Q: What does r2SCAN+D3(BJ) give for VNO₂Cl₆ (Cmmm, orthorhombic) (remark: doubtful)?
A: The harmonic average of the effective mass of holes over crystal directions is 2.426 m_e.

Task: estimate the GGA-PBEsol result for ordered Hg₀.₄Mg₀.₆S₀.₈Se₀.₂ (R3m, rhombohedral) (under +1.5% shear between [112̄0] and [0001]).
Answer: harmonic average of the effective mass of holes over crystal directions 0.248 m_e, elastic strain energy 0.248 meV/atom and shear stress component 0.219 GPa

Task: estimate the r²SCAN result for AlGaS₂Te (P4₃, tetragonal).
Answer: harmonic average of the effective mass of holes over crystal directions 1.707 m_e and total energy with respect to the Pmm2-ordered phase 0.237 meV/atom

Task: estimate the LDA result for AuRhO₂ (R3̄m, rhombohedral).
Answer: harmonic average of the effective mass of holes over crystal directions 2.101 m_e

Q: What does AK13 give for Ga₂AlPAs₂ (Imm2, orthorhombic)?
A: The harmonic average of the effective mass of holes over crystal directions is 0.284 m_e.

Task: estimate the GLLB-SC result for KCdCO₃F (P6̄m2, hexagonal) (external pressure of 3 GPa) (remark: doubtful).
Answer: harmonic average of the effective mass of holes over crystal directions 6.561 m_e

Q: What does BLYP give for Li₂CdGeS₃Se (Cm, monoclinic) (remark: doubtful)?
A: The harmonic average of the effective mass of holes over crystal directions is 1.454 m_e.

Q: What does r²SCAN give for weberite-type La₃NbO₇ (Pnma, orthorhombic) (-2.4% isotropic strain within the (100) plane)?
A: The harmonic average of the effective mass of holes over crystal directions is 2.121 m_e, the elastic strain energy is 10.70 meV/atom and the half-trace of the in-plane stress tensor (compression negative) is -4.839 GPa.